Computed values

Within r²SCAN, Ba6Au3As2P [Immm, no. 71] (remark: doubtful) is found to have a hole mass (harmonic mean over directions) of 0.252 m_e. Within r²SCAN, BaBiS2F [P4/nmm, no. 129] is found to have a hole mass (harmonic mean over directions) of 0.337 m_e. Tl2Se5 [C2/m, no. 12] was studied in BEEF-vdW, where its hole mass (harmonic mean over directions) equals 0.450 m_e. Within GGA-PBEsol, Zr2GeSiO8 [P2/m] is found to have a hole mass (harmonic mean over directions) of 1.762 m_e and a highest zone-centre vibration of the computed cell of 841.4 cm⁻¹. Within GFN1-xTB (tight binding), lonsdaleite (carbon) [P6_3/mmc, no. 194] is found to have a hole mass (harmonic mean over directions) of 0.549 m_e. Experiment gives C (diamond, Fd-3m) a hole mass of 0.75 m_e (Hall effective mass). Within LDA, an isolated sheet of ordered In0.5Ga0.5Se [Pmma, no. 51] (2 layers) is found to have a hole mass (harmonic mean over directions) of 2.522 m_e. Within r2SCAN-L, Ba2SrCaS4 [P2/m, no. 10] is found to have a hole mass (harmonic mean over directions) of 0.674 m_e. LaBiO2Te [I4mm, no. 107] was studied in GGA-PBEsol, where its hole mass (harmonic mean over directions) equals 0.538 m_e, its shear modulus (Hill average) equals 33.71 GPa, its Young's modulus (Hill average) equals 87.73 GPa, its elastic constant C11 equals 151.7 GPa and its elastic constant C12 equals 52.06 GPa. SrTiF6 (strontium hexafluorotitanate) [Fm-3m, no. 225] was studied in optB88-vdW (remark: doubtful), where its hole mass (harmonic mean over directions) equals 6.757 m_e. Within r²SCAN, CaAg2SiS4 [I222] is found to have a hole mass (harmonic mean over directions) of 0.398 m_e and a median energy of the optical transitions of 6.030 eV. Within r2SCAN+rVV10, an isolated sheet of CoSeBr [C2/m, no. 12] (4 layers) (remark: doubtful) is found to have a hole mass (harmonic mean over directions) of 2.634 m_e. An isolated sheet of La2GeI2 [P-3m1, no. 164] (2 layers) was studied in r2SCAN+D3(BJ) (remark: doubtful), where its hole mass (harmonic mean over directions) equals 0.433 m_e. SrCuInS3 [P2_1/m, no. 11] was studied in HISS (remark: doubtful), where its hole mass (harmonic mean over directions) equals 0.991 m_e. Cs3RbNa2As2 [P3m1, no. 156] was studied in MS-B86bl (remark: doubtful), where its hole mass (harmonic mean over directions) equals 2.608 m_e. Cs2AuAs [Cmcm, no. 63] was studied in LDA, where its hole mass (harmonic mean over directions) equals 0.893 m_e. Within GGA-PBEsol, LuS2 [C2/m, no. 12] is found to have a hole mass (harmonic mean over directions) of 0.766 m_e, a shear modulus (Hill average) of 35.37 GPa, a Young's modulus (Hill average) of 92.52 GPa, a Poisson's ratio (Hill average) of 0.308, a longitudinal speed of sound in a polycrystal of 4.484 km/s and a transverse speed of sound in a polycrystal of 2.363 km/s.